Computed values

TaNbS4 (P2/m, monoclinic) was studied in PBE+D3(BJ), where its formation energy from the elements equals -1.17 eV/atom.
PtNiSi2 (Pmc21, orthorhombic) was studied in LDA, where its formation energy from the elements equals -0.66 eV/atom.
TiGeSi (P21/c, monoclinic) was studied in PBEsol, where its formation energy from the elements equals -0.59 eV/atom.
La3Pb7 (Cmmm) was studied in r²SCAN, where its formation energy from the elements equals -0.64 eV/atom.
Within LDA, TlInGeCl3I3 (R3m, rhombohedral) is found to have a formation energy from the elements of -0.81 eV/atom.
ZrBeSi (P63/mmc, hexagonal) was studied in PBEsol, where its formation energy from the elements equals -0.80 eV/atom.
GaAlO3 (Cm, monoclinic) was studied in PBEsol, where its formation energy from the elements equals -2.49 eV/atom.
TaTi3Si4 (Pmmm, orthorhombic) was studied in PBE, where its formation energy from the elements equals -0.45 eV/atom.
Within PBE, In5GaAs4N2 (P1, triclinic) is found to have a formation energy from the elements of -0.08 eV/atom.
Within PBEsol, Ge2Sn4S3Se3 (P2/m, monoclinic) is found to have a formation energy from the elements of -0.37 eV/atom.
Within PET-OMAD-S (machine-learned potential), ScTaPb2Ge2 (C2, monoclinic) is found to have a formation energy from the elements of -0.03 eV/atom.
Cd3Zn3Se3TeS2 (Cm, monoclinic) was studied in revPBE, where its formation energy from the elements equals -0.61 eV/atom.
Within r²SCAN+rVV10, HfPtSe4 (P-3m1, trigonal) is found to have a formation energy from the elements of -1.00 eV/atom.
Within revPBE, MgSiO3 (C2/m) (remark: doubtful: it includes the strain energy of another functional's geometry) is found to have a formation energy from the elements of -2.54 eV/atom. Experimentally, MgSiO3 (enstatite, Pbca) has a formation enthalpy of -1545 kJ/mol, or -3.2019 eV/atom (298 K).
Within LDA, Hf2CN (Pmmn, orthorhombic) (remark: doubtful: it includes the strain energy of another functional's geometry) is found to have a formation energy from the elements of -1.81 eV/atom.
ZrMoN2 (P-6m2, hexagonal) was studied in PBEsol, where its formation energy from the elements equals -1.04 eV/atom.
Within r²SCAN+rVV10, HfTiSi4 (Amm2) (remark: doubtful: it includes the strain energy of another functional's geometry) is found to have a formation energy from the elements of -0.57 eV/atom.
GeSc2Se4 (I-4m2, tetragonal) was studied in PET-OMAD-S (machine-learned potential), where its formation energy from the elements equals -1.22 eV/atom.
Ta2WMo2 (Fmmm, orthorhombic) was studied in PBEsol, where its formation energy from the elements equals -0.06 eV/atom.
Within vdW-DF2, LaCo2B2 (I4/mmm) (remark: doubtful: it includes the strain energy of another functional's geometry) is found to have a formation energy from the elements of -0.36 eV/atom.
Mg2Zn2H5F3 (Cm, monoclinic) was studied in PBE, where its formation energy from the elements equals -1.08 eV/atom.
Within PBE, In2AlGaO6 (R3) is found to have a formation energy from the elements of -1.91 eV/atom.
Within r²SCAN+SOC, AgCdSb3 (I4mm, tetragonal) (remark: doubtful: it includes the strain energy of another functional's geometry) is found to have a formation energy from the elements of 0.19 eV/atom.
Within PBEsol, Pd5Au3 (I4/mmm, tetragonal) is found to have a formation energy from the elements of -0.07 eV/atom.
Within PBE, Ga6As2PSb3 (P31m, trigonal) is found to have a formation energy from the elements of -0.21 eV/atom.
Ca3CdO4 (P4/mmm, tetragonal) was studied in SevenNet-l3i5 (machine-learned potential), where its formation energy from the elements equals -2.49 eV/atom.
Within PBEsol, Ba2SrTi3O9 (P3m1, trigonal) is found to have a formation energy from the elements of -3.23 eV/atom.
Within PBE, Ni8As6BiSb (Fmm2, orthorhombic) is found to have a formation energy from the elements of -0.23 eV/atom.
A sheet of Pt2Pd2Se4Te3S was studied in PBE, where its formation energy from the elements equals -0.26 eV/atom.
Within RPBE, NbMoIr2Si2 (Pmc21) (remark: doubtful: it includes the strain energy of another functional's geometry) is found to have a formation energy from the elements of -0.64 eV/atom.
Al5InN6 (C2/m, monoclinic) was studied in PBE, where its formation energy from the elements equals -0.84 eV/atom.
Within PBEsol, Ba3Sc2O6 (I4/mmm, tetragonal) is found to have a formation energy from the elements of -3.14 eV/atom.